Calculated properties

At the r²SCAN+rVV10 level, BeGa2GeP4 in I-42m (temperature: 300) shows a LTC in the direction of easiest heat flow at 300 K from the phonon Boltzmann equation at the r2SCAN level of 51.08 W/(m·K), a mean κ_lat at 300 K with no phonon–isotope scattering (r2SCAN phonon BTE) of 53.90 W/(m·K), a four-phonon scattering fraction for heat-carrying modes at 300 K from the Boltzmann transport equation with r2SCAN of 6.0 %, a phonon MFP at 50% of cumulative κL at 300 K from the Boltzmann transport equation with r2SCAN of 459.0 nm, a lattice thermal conductivity along the a axis at 300 K from the Boltzmann transport equation with r2SCAN of 51.08 W/(m·K) and a κph(300 K) parallel to b from the Peierls–Boltzmann equation at the r²SCAN level of 51.08 W/(m·K).
At the r²SCAN+rVV10 level, Ag₂CdSnS₄ in I4̄ (temperature: 300) shows a LTC in the direction of easiest heat flow at 300 K from the phonon Boltzmann equation at the r2SCAN level of 0.50 W/(m·K), a mean κ_lat at 300 K with no phonon–isotope scattering (r2SCAN phonon BTE) of 0.49 W/(m·K), a 4ph share of heat-carrying phonon scattering at T = 300 K in vdW-corrected r2SCAN of 39 %, a phonon MFP at 50% of cumulative κL at 300 K from the Boltzmann transport equation with r2SCAN of 3.9 nm, a lattice thermal conductivity along the a axis at 300 K from the Boltzmann transport equation with r2SCAN of 0.50 W/(m·K) and a κph(300 K) parallel to b from the Peierls–Boltzmann equation at the r²SCAN level of 0.50 W/(m·K).
At the r2SCAN level, ordered Ga₀.₂₅Al₀.₇₅N in Pm shows a LTC in the direction of easiest heat flow at 300 K from the phonon Boltzmann equation at the r2SCAN level of 174.74 W/(m·K).
According to r2SCAN, beryllium aluminium oxide in Fd3̄m (temperature: 300, grain: 20) has a LTC in the direction of easiest heat flow at 300 K from the phonon Boltzmann equation at the r2SCAN level of 34.95 W/(m·K), a mean κ_lat at 300 K with no phonon–isotope scattering (r2SCAN phonon BTE) of 35.14 W/(m·K), a four-phonon scattering fraction for heat-carrying modes at 300 K from the Boltzmann transport equation with r2SCAN of 4.0 %, a phonon MFP at 50% of cumulative κL at 300 K from the Boltzmann transport equation with r2SCAN of 48.2 nm, a lattice thermal conductivity along the a axis at 300 K from the Boltzmann transport equation with r2SCAN of 34.95 W/(m·K) and a κph(300 K) parallel to b from the Peierls–Boltzmann equation at the r²SCAN level of 34.95 W/(m·K). Experiment gives BeAl2O4 (alexandrite, Pnma) a thermal conductivity of 0.23 W/(cm K) (300 K).
According to r²SCAN+rVV10, Mg2PbAs2 in Pnma has a LTC in the direction of easiest heat flow at 300 K from the phonon Boltzmann equation at the r2SCAN level of 2.53 W/(m·K).
At the r²SCAN+rVV10 level, Cs₂CdTe₂ in Ibam (temperature: 300) shows a LTC in the direction of easiest heat flow at 300 K from the phonon Boltzmann equation at the r2SCAN level of 0.96 W/(m·K), a mean κ_lat at 300 K with no phonon–isotope scattering (r2SCAN phonon BTE) of 0.63 W/(m·K), a four-phonon scattering fraction for heat-carrying modes at 300 K from the Boltzmann transport equation with r2SCAN of 12.0 %, a phonon MFP at 50% of cumulative κL at 300 K from the Boltzmann transport equation with r2SCAN of 12.6 nm, a lattice thermal conductivity along the a axis at 300 K from the Boltzmann transport equation with r2SCAN of 0.51 W/(m·K) and a κph(300 K) parallel to b from the Peierls–Boltzmann equation at the r²SCAN level of 0.41 W/(m·K).
At the r²SCAN+rVV10 level, K₂Sr₆Cd₇Ge₃₉ in R3 (temperature: 300) shows a LTC in the direction of easiest heat flow at 300 K from the phonon Boltzmann equation at the r2SCAN level of 0.45 W/(m·K), a mean κ_lat at 300 K with no phonon–isotope scattering (r2SCAN phonon BTE) of 0.45 W/(m·K), a four-phonon scattering fraction for heat-carrying modes at 300 K from the Boltzmann transport equation with r2SCAN of 14.9 %, a phonon MFP at 50% of cumulative κL at 300 K from the Boltzmann transport equation with r2SCAN of 10.5 nm, a lattice thermal conductivity along the a axis at 300 K from the Boltzmann transport equation with r2SCAN of 0.44 W/(m·K) and a κph(300 K) parallel to b from the Peierls–Boltzmann equation at the r²SCAN level of 0.44 W/(m·K).
According to r2SCAN, LiSr₂AgB₂S₆ in P2₁/c (temperature: 300) has a LTC in the direction of easiest heat flow at 300 K from the phonon Boltzmann equation at the r2SCAN level of 0.48 W/(m·K), a mean κ_lat at 300 K with no phonon–isotope scattering (r2SCAN phonon BTE) of 0.41 W/(m·K), a four-phonon scattering fraction for heat-carrying modes at 300 K from the Boltzmann transport equation with r2SCAN of 23.8 %, a phonon MFP at 50% of cumulative κL at 300 K from the Boltzmann transport equation with r2SCAN of 6.1 nm, a lattice thermal conductivity along the a axis at 300 K from the Boltzmann transport equation with r2SCAN of 0.33 W/(m·K) and a κph(300 K) parallel to b from the Peierls–Boltzmann equation at the r²SCAN level of 0.48 W/(m·K).
According to r2SCAN, BaDy₂O₄ in Pnma (temperature: 300) has a LTC in the direction of easiest heat flow at 300 K from the phonon Boltzmann equation at the r2SCAN level of 9.09 W/(m·K), a mean κ_lat at 300 K with no phonon–isotope scattering (r2SCAN phonon BTE) of 5.83 W/(m·K), a four-phonon scattering fraction for heat-carrying modes at 300 K from the Boltzmann transport equation with r2SCAN of 5.0 %, a phonon MFP at 50% of cumulative κL at 300 K from the Boltzmann transport equation with r2SCAN of 31.9 nm, a lattice thermal conductivity along the a axis at 300 K from the Boltzmann transport equation with r2SCAN of 4.55 W/(m·K) and a κph(300 K) parallel to b from the Peierls–Boltzmann equation at the r²SCAN level of 9.09 W/(m·K).
At the r2SCAN level, CuPt-ordered GaAs₀.₅P₀.₅ shows a LTC in the direction of easiest heat flow at 300 K from the phonon Boltzmann equation at the r2SCAN level of 43.44 W/(m·K).
At the r²SCAN+rVV10 level, magnesium telluride in Fm3̄m (temperature: 300) shows a LTC in the direction of easiest heat flow at 300 K from the phonon Boltzmann equation at the r2SCAN level of 5.09 W/(m·K), a mean κ_lat at 300 K with no phonon–isotope scattering (r2SCAN phonon BTE) of 5.17 W/(m·K), a four-phonon scattering fraction for heat-carrying modes at 300 K from the Boltzmann transport equation with r2SCAN of 23.0 %, a phonon MFP at 50% of cumulative κL at 300 K from the Boltzmann transport equation with r2SCAN of 43.5 nm, a lattice thermal conductivity along the a axis at 300 K from the Boltzmann transport equation with r2SCAN of 5.09 W/(m·K) and a κph(300 K) parallel to b from the Peierls–Boltzmann equation at the r²SCAN level of 5.09 W/(m·K).
According to r2SCAN, Cs₂Pd₃Te₄ in Fmmm (temperature: 300) has a LTC in the direction of easiest heat flow at 300 K from the phonon Boltzmann equation at the r2SCAN level of 1.02 W/(m·K), a mean κ_lat at 300 K with no phonon–isotope scattering (r2SCAN phonon BTE) of 0.74 W/(m·K), a four-phonon scattering fraction for heat-carrying modes at 300 K from the Boltzmann transport equation with r2SCAN of 18.0 %, a phonon MFP at 50% of cumulative κL at 300 K from the Boltzmann transport equation with r2SCAN of 12.0 nm, a lattice thermal conductivity along the a axis at 300 K from the Boltzmann transport equation with r2SCAN of 1.02 W/(m·K) and a κph(300 K) parallel to b from the Peierls–Boltzmann equation at the r²SCAN level of 0.94 W/(m·K).
At the r²SCAN+rVV10 level, BeGa₂GeN₄ in I4̄ shows a LTC in the direction of easiest heat flow at 300 K from the phonon Boltzmann equation at the r2SCAN level of 79.32 W/(m·K) and an increase in lattice thermal conductivity on isotopic purification at 300 K (dispersion-corrected r2SCAN) of 14.5 %.
According to r2SCAN, Cs2Zn3Te4 in Ibam (temperature: 300) has a LTC in the direction of easiest heat flow at 300 K from the phonon Boltzmann equation at the r2SCAN level of 0.85 W/(m·K), a mean κ_lat at 300 K with no phonon–isotope scattering (r2SCAN phonon BTE) of 0.72 W/(m·K), a four-phonon scattering fraction for heat-carrying modes at 300 K from the Boltzmann transport equation with r2SCAN of 16.7 %, a phonon MFP at 50% of cumulative κL at 300 K from the Boltzmann transport equation with r2SCAN of 10.7 nm, a lattice thermal conductivity along the a axis at 300 K from the Boltzmann transport equation with r2SCAN of 0.85 W/(m·K) and a κph(300 K) parallel to b from the Peierls–Boltzmann equation at the r²SCAN level of 0.80 W/(m·K).
At the r2SCAN level, CuAu₂NbTe₄ in P4̄2m (temperature: 300) shows a LTC in the direction of easiest heat flow at 300 K from the phonon Boltzmann equation at the r2SCAN level of 2.69 W/(m·K), a mean κ_lat at 300 K with no phonon–isotope scattering (r2SCAN phonon BTE) of 2.67 W/(m·K), a four-phonon scattering fraction for heat-carrying modes at 300 K from the Boltzmann transport equation with r2SCAN of 12.2 %, a phonon MFP at 50% of cumulative κL at 300 K from the Boltzmann transport equation with r2SCAN of 153.5 nm, a lattice thermal conductivity along the a axis at 300 K from the Boltzmann transport equation with r2SCAN of 2.69 W/(m·K) and a κph(300 K) parallel to b from the Peierls–Boltzmann equation at the r²SCAN level of 2.69 W/(m·K).
At the r2SCAN level, 2H-copper aluminum dioxide (temperature: 300) shows a LTC in the direction of easiest heat flow at 300 K from the phonon Boltzmann equation at the r2SCAN level of 80.10 W/(m·K), a mean κ_lat at 300 K with no phonon–isotope scattering (r2SCAN phonon BTE) of 64.75 W/(m·K), a four-phonon scattering fraction for heat-carrying modes at 300 K from the Boltzmann transport equation with r2SCAN of 7.7 %, a phonon MFP at 50% of cumulative κL at 300 K from the Boltzmann transport equation with r2SCAN of 78.4 nm, a lattice thermal conductivity along the a axis at 300 K from the Boltzmann transport equation with r2SCAN of 55.58 W/(m·K) and a κph(300 K) parallel to b from the Peierls–Boltzmann equation at the r²SCAN level of 55.58 W/(m·K). As measured, CuAlO2 (delafossite, R-3m) has a thermal conductivity of 3.5 W/(m K) (298 K, bulk material).
At the r2SCAN level, CaMg₂P₂ in P6₃/mmc shows a LTC in the direction of easiest heat flow at 300 K from the phonon Boltzmann equation at the r2SCAN level of 6.38 W/(m·K).
According to r2SCAN, Mg2HgCdS4 in I-42m (temperature: 300) has a LTC in the direction of easiest heat flow at 300 K from the phonon Boltzmann equation at the r2SCAN level of 4.75 W/(m·K), a mean κ_lat at 300 K with no phonon–isotope scattering (r2SCAN phonon BTE) of 3.92 W/(m·K), a four-phonon scattering fraction for heat-carrying modes at 300 K from the Boltzmann transport equation with r2SCAN of 21.8 %, a phonon MFP at 50% of cumulative κL at 300 K from the Boltzmann transport equation with r2SCAN of 17.3 nm, a lattice thermal conductivity along the a axis at 300 K from the Boltzmann transport equation with r2SCAN of 4.75 W/(m·K) and a κph(300 K) parallel to b from the Peierls–Boltzmann equation at the r²SCAN level of 4.75 W/(m·K).
At the r2SCAN level, KBa₃VAs₄ in P4̄3n (temperature: 300) shows a LTC in the direction of easiest heat flow at 300 K from the phonon Boltzmann equation at the r2SCAN level of 0.76 W/(m·K), a mean κ_lat at 300 K with no phonon–isotope scattering (r2SCAN phonon BTE) of 0.76 W/(m·K), a four-phonon scattering fraction for heat-carrying modes at 300 K from the Boltzmann transport equation with r2SCAN of 3.7 %, a phonon MFP at 50% of cumulative κL at 300 K from the Boltzmann transport equation with r2SCAN of 39.0 nm, a lattice thermal conductivity along the a axis at 300 K from the Boltzmann transport equation with r2SCAN of 0.76 W/(m·K) and a κph(300 K) parallel to b from the Peierls–Boltzmann equation at the r²SCAN level of 0.76 W/(m·K).
According to r2SCAN, TlCu₂AsS₄ in Ama2 (temperature: 300) has a LTC in the direction of easiest heat flow at 300 K from the phonon Boltzmann equation at the r2SCAN level of 0.60 W/(m·K), a mean κ_lat at 300 K with no phonon–isotope scattering (r2SCAN phonon BTE) of 0.58 W/(m·K), a four-phonon scattering fraction for heat-carrying modes at 300 K from the Boltzmann transport equation with r2SCAN of 17.6 %, a phonon MFP at 50% of cumulative κL at 300 K from the Boltzmann transport equation with r2SCAN of 25.0 nm, a lattice thermal conductivity along the a axis at 300 K from the Boltzmann transport equation with r2SCAN of 0.60 W/(m·K) and a κph(300 K) parallel to b from the Peierls–Boltzmann equation at the r²SCAN level of 0.60 W/(m·K).
According to r2SCAN, MgSi9C9 in P3m1 (temperature: 300) has a LTC in the direction of easiest heat flow at 300 K from the phonon Boltzmann equation at the r2SCAN level of 139.62 W/(m·K), a mean κ_lat at 300 K with no phonon–isotope scattering (r2SCAN phonon BTE) of 127.90 W/(m·K), a four-phonon scattering fraction for heat-carrying modes at 300 K from the Boltzmann transport equation with r2SCAN of 3.6 %, a phonon MFP at 50% of cumulative κL at 300 K from the Boltzmann transport equation with r2SCAN of 99.2 nm, a lattice thermal conductivity along the a axis at 300 K from the Boltzmann transport equation with r2SCAN of 139.62 W/(m·K) and a κph(300 K) parallel to b from the Peierls–Boltzmann equation at the r²SCAN level of 139.62 W/(m·K).
According to r²SCAN+rVV10, GaIrSe3 in Pnma (temperature: 300) has a LTC in the direction of easiest heat flow at 300 K from the phonon Boltzmann equation at the r2SCAN level of 30.04 W/(m·K), a mean κ_lat at 300 K with no phonon–isotope scattering (r2SCAN phonon BTE) of 14.24 W/(m·K), a four-phonon scattering fraction for heat-carrying modes at 300 K from the Boltzmann transport equation with r2SCAN of 5.4 %, a phonon MFP at 50% of cumulative κL at 300 K from the Boltzmann transport equation with r2SCAN of 92.7 nm, a lattice thermal conductivity along the a axis at 300 K from the Boltzmann transport equation with r2SCAN of 5.54 W/(m·K) and a κph(300 K) parallel to b from the Peierls–Boltzmann equation at the r²SCAN level of 30.04 W/(m·K).
According to r2SCAN, α-Ga2O3 in R-3c has a LTC in the direction of easiest heat flow at 300 K from the phonon Boltzmann equation at the r2SCAN level of 16.95 W/(m·K).
At the r2SCAN level, Bi₆TeO₁₂ in P1̄ shows a LTC in the direction of easiest heat flow at 300 K from the phonon Boltzmann equation at the r2SCAN level of 1.47 W/(m·K).